Simulation summary

At the CCSD(T)//PBE0-D3(BJ) level, the gas-phase reaction Al(C2H5)2Br → Al(C2H5)(CH2)Br + CH3 (remark: not checked against measurements) shows a ΔH<sub>r</sub>(T = 298 K) of 340.3 kJ mol⁻¹. At the r2SCAN-D4//ωB97X-D3(BJ) level, the reaction of YCl<sub>3</sub> with SiH<sub>4</sub> to form Y(SiH<sub>3</sub>)Cl<sub>2</sub> and HCl in the gas phase (remark: not checked against measurements) shows a ΔH<sub>r</sub>(T = 298 K) of 232.0 kJ mol⁻¹. At the ωB97M(2)//PBE0-D3(BJ) level, the gas-phase reaction RuOF3 → RuOF2 + F (remark: not checked against measurements; a ground state's spin is unsure) shows a ΔH<sub>r</sub>(T = 298 K) of 285.0 kJ mol⁻¹. At the PW6B95-D3(BJ)//ωB97X-D3(BJ) level, the gas-phase ligand exchange Ga(CH3)3 + SiH2I2 → Ga(CH3)2I + SiH2ICH3 (remark: not checked against measurements) shows a ΔH<sub>r</sub>(T = 298 K) of -88.3 kJ mol⁻¹. At the PW6B95-D3(BJ)//ωB97X-D3(BJ) level, the gas-phase abstraction InCl3 + CH3 → InCl2 + CH3Cl shows a ΔH<sub>r</sub>(T = 298 K) of -4.4 kJ mol⁻¹. At the PBE0-D3(BJ) level, the gas-phase reaction GaH2(OH) → GaH + H2O (remark: not checked against measurements) shows a 298 K reaction enthalpy of 125.8 kJ mol⁻¹ and a reaction entropy at 298 K and 1 bar of 126 J/(mol K). According to ωB97M-V//ωB97X-D3(BJ), the bimolecular gas-phase insertion step SiCl<sub>2</sub> + TaCl<sub>5</sub> → Ta(SiCl<sub>3</sub>)Cl<sub>4</sub> (remark: this method missed its lab check on transition metals' reaction enthalpies) has a ΔH<sub>r</sub>(T = 298 K) of -106.9 kJ mol⁻¹, a ΔG of reaction at 100 °C and 1 bar of -42.5 kJ mol⁻¹, a ΔG of reaction at 200 °C and 1 bar of -24.6 kJ mol⁻¹, a ΔG of reaction at 300 °C and 1 bar of -6.9 kJ mol⁻¹ and a ΔG of reaction at 400 °C and 1 bar of 10.7 kJ mol⁻¹. At the rev-vdW-DF2//PBE0-D3(BJ) level, the gas-phase reaction MoOBr2 → MoBr2 + O (remark: not checked against measurements) shows a ΔH<sub>r</sub>(T = 298 K) of 722.2 kJ mol⁻¹.